| formula | space group | method | remark | result |
|---|---|---|---|---|
| K₄Ca₃LaMn₈Sn₄Sb₄ | P4mm, No. 99 | r2SCAN | - | shear modulus 21 GPa; Young's modulus 52 GPa |
| SrPbMnUO₆ | Pc, No. 7 | r²SCAN+U | the magnetic order is undecided | net magnetic moment 0.50 μB per atom |
| CoFe3Rh8O16 | Cm | r²SCAN+U | - | volume 11.2 Å³ per atom |
| LiGe | Cmcm | r2SCAN | - | spin polarisation of the current, negative for the minority spin 0.00 %; lowest plasma frequency of any direction 3.57 eV; highest plasma frequency of any direction 9.36 eV; resistivity times mean free path 14.5 10⁻¹⁶ Ω m²; resistivity times mean free path, along the best axis 7.5 10⁻¹⁶ Ω m²; resistivity times mean free path, along the worst axis 30.9 10⁻¹⁶ Ω m² |
| Ni₅Be₄Si₄ | P4̄3m, No. 215 | r2SCAN | - | net magnetic moment 0.00 μB per atom |
| PtPaSe | P4/nmm, No. 129 | r²SCAN, intrinsic part, bands filled at 300 K | - | spin Hall conductivity in r2SCAN -168 ħ/e S/cm; spin Hall conductivity in r2SCAN with the spin along its own flow 259 ħ/e S/cm |
| Cs2GeCl2F2 | Pnma | DD-r²SCANH with spin-orbit coupling | - | theoretical band gap 6.89 eV |
| TlAgBi₂SnSe₅ | R3m, No. 160 | r²SCAN+rVV10 | without spin-orbit coupling | theoretical band gap 0.17 eV |
| CF₄ | I4̄3m, No. 217 | HSE06 | - | theoretical band gap 11.80 eV |
| LiC5 | Cmmm | PBEsol | - | logarithmic mean energy of the phonons that couple 84.9 meV; London penetration depth without defects 38 nm; coherence length without defects 2467 nm; product of λ and the phonons' mean square energy 5824 meV² |
| LaAgO₂ | R3̄m, No. 166 | r²SCANh | - | net magnetic moment 0.00 μB per atom |
| InAl₄N₅ | Cmc2₁, No. 36 | r²SCAN+rVV10, Reuss's bound at 300 K | - | Reuss bulk modulus at 300 K by r2SCAN with dispersion forces 191.4 GPa |
| Ca2PtInGaAs3 | P3m1 | r²SCAN+rVV10 | - | energy above competing phases 88 meV/atom; states at Fermi level 0.31 per eV per atom |
| MnRuAl₃ | P3m1, No. 156 | r2SCAN | - | density 4.87 g/cm³; energy above competing phases 184 meV/atom; cohesive energy 4.47 eV/atom; states at Fermi level 0.40 per eV per atom |
| AlCl₃ | Fddd, No. 70 | r2SCAN | - | theoretical band gap 5.76 eV |
| Cs₄CdGa₁₂Sb₆P₄ | Cm, No. 8 | r²SCAN's bands fitted to HSE06's (with spin-orbit coupling) | - | band gap of the bands used, in HSE06 with spin-orbit coupling 0.85 eV |